First-principles data

compound, symmetry, system, theory, remark, result, experiment
GdAl23TiGe5O48, "P1, No. 1", -, DFT (r2SCAN), -, bulk modulus 190 GPa, -
NiAuSn8, "C222, No. 21", -, DFT (r2SCAN), -, density 8.31 g/cm³; energy above competing phases 89 meV/atom; cohesive energy 3.41 eV/atom; states at Fermi level 0.36 per eV per atom, -
Sb15IF48, "Cm, No. 8", -, hybrid DFT (HSE06), -, calculated band gap 3.99 eV, -
Ga2Al3Sb5, "Imm2, No. 44", -, r2SCAN+rVV10, -, net magnetic moment 0.00 μB/atom, -
NaAgAl2(CO3)2(OH)4, C2/m, (10-1) surface, DFT (r2SCAN), may be polar, surface energy 0.63 J/m2, -
magnesium aluminium oxide, "Cmcm, No. 63", -, hybrid DFT (HSE06), -, formation energy -3.00 eV/atom, "MgAl2O4 (cubic, Fd-3m): formation enthalpy -2315 kJ/mol"
MgZr4Pt4Au2Pb4Sn, I-4, (310) surface, r2SCAN+rVV10, -, work function 4.38 eV, -
Ba10Ga4O, I222, -, r2SCAN+rVV10, -, volume 39.6 Å³/atom, -
Ba2Hf6N9, "P-1, No. 2", no spin, DFT (r2SCAN), -, volume 14.8 Å³/atom, -
Lu15AgBi16O48, "P1, No. 1", -, r2SCANh, -, calculated band gap 2.62 eV, -
CaIrO4, P21, -, DFT (r2SCAN), -, bulk modulus 117 GPa, -
CaGdO2, "R-3m, No. 166", -, DFT (r2SCAN), -, largest atomic moment 6.95 μB; magnetisation 0.00 T; size of the spin polarisation at Fermi level 0.00 %; lead of parallel spins over the best other order -30 meV per magnetic atom, -